Calculated properties

Calculations on RbCrS2 (R3m) (biaxial ε_∥ = -2%, (10-10) plane) with hybrid DFT (HSE06) yield a cell parameter along the c axis of 21.87 Å, a mass density of 3.983 g/cc, a mean nearest-neighbour distance of 2.619 Å, a shortest S–X distance (X in the first shell) of 2.434 Å, a d_max from S to its first coordination shell of 2.467 Å and a (10-10) out-of-plane strain of 1.187 %.

With rMS-RPBEl, we obtain for Cs2MgTiTe4 (I-42m) a formation energy per atom of -0.91 eV/atom.

With r2SCAN+D4, we obtain for Na3Sr3Zn3BiAs2 (Imm2) a formation energy per atom of -0.51 eV/atom.

With DFT (LDA), we obtain for ordered Ga0.75Al0.25As0.25Sb0.5P0.25 (Pm) (remark: without LO-TO splitting) a top zone-centre optical mode of 412 cm^-1.

With r2SCAN+SOC, we obtain for LuScHfC2 (Imm2) an electronic density of states near the Fermi level (within about 0.4 eV) of 0.354 states/eV per atom and an E_mix (ref. Sc2HfC2 and Lu2HfC2, both Immm) of 9.111 meV atom⁻¹.

Calculations on strontium monogermanide (SrGe) (P21/m) with DFT (PBEsol) yield a calculated band gap E_g of 0.00 eV.

Calculations on cadmium metaniobate (CdNb2O6) (C2/m) with CHGNet 0.3.0 (machine-learned potential) yield an atomic volume of 14.0 Å^3/atom.

Calculations on In2AlN3 (I-4m2) (biaxial ε_∥ = +1.5%, (001) plane) with PBEsol on HSE06 bands+SOC yield a 300 K electron mobility averaged over x, y and z of 1673 cm²/(V s), an average in-plane electron mobility at 300 K (strain plane) of 1782 cm²/(V s), a μ_e,⊥(300 K) along the strain-plane normal of 1455 cm²/(V s), a p-type carrier mobility at 300 K (orientational average) of 78.81 cm²/(V s), a hole mobility at 300 K averaged over directions in the strained plane of 81.28 cm²/(V s) and a component of the hole mobility tensor normal to the strained plane at 300 K of 73.87 cm²/(V s).

With rVV10, we obtain for Hf2SnSe4Te2 (P3m1) a lowest optical-branch frequency at the BZ center (negative for an imaginary mode) of 13.97 cm^-1.

With DFT (PBEsol), we obtain for MoNi (P4/nmm) (constrained to the TaNi lattice) a lowest optical-branch frequency at the BZ center (negative for an imaginary mode) of -124.4 cm^-1.

With LDA (VWN), we obtain for ordered Ga0.25In0.75As (P2/m) an electronic density of states near the Fermi level (within about 0.2 eV) of 0.420 states/eV per atom.

Calculations on LaSi2Sb (P4/mmm) with DFT (PBEsol) (remark: doubtful) yield an electronic density of states near the Fermi level (within about 0.4 eV) of 0.560 states/eV per atom.